Calculated properties

Within HSE, P incorporated on the O sublattice (P(O)) (site 2 of 4) in Bi2SrO4 (C2/m) (on 1 of 16 sublattice sites) is found to have a calculated energy of the lowest unoccupied state relative to the highest occupied state of 1.445 eV, a net magnetic moment of the simulation cell (spin only) of 1 μ_B and a max. atomic spin moment m_s of 0.351 μ_B.

Within HSE, a neutral Ag-on-Pd antisite in WPd2Ag (P4/mmm) (32-atom cell, from the pure elements) (remark: doubtful: it includes the strain energy of another functional's geometry) is found to have a defect formation enthalpy ΔH_f of 1.15 eV.

ReMo4S8Se2 (Cm) was studied in rVV10, where its DOS near E_F (about ±0.4 eV) equals 0.491 states/eV per atom, its Voigt–Reuss–Hill shear modulus equals 27.99 GPa, its Hill-averaged Young's modulus equals 69.45 GPa and its Hill-averaged Poisson ratio equals 0.241.

The (11-20) surface of Y2AuCuSi2 (P-6m2) (8.3 Å film) was studied in HSE12 (remark: doubtful: this k-mesh is coarse for a metal), where its E_vac − E_F equals 3.75 eV.

A (110)-cut slab of NiCo2Ru2Si10 (thickness: approx. 9 Å, indexing: ordered cell) was studied in vdW-DF, where its calculated bandgap energy equals 0.00 eV.

Within GGA-PBEsol, a (010) slab of HgK2Cl4 (C2/m) (film thickness 10.4 Å) is found to have a valence band maximum below the vacuum level of 7.07 eV.

Within r2SCAN-L, Rh substituting for Cr in C11b Cr2Al (I4/mmm) (1 in 18) is found to have a ΔE_sub of -0.87 eV.

Ag incorporated on the Pt sublattice (Ag(Pt)) in A15 PtMo3 (Pm-3n) (on 1 of 8 sublattice sites) was studied in HLE17, where its DOS near E_F (about ±0.4 eV) equals 1.029 states/eV per atom.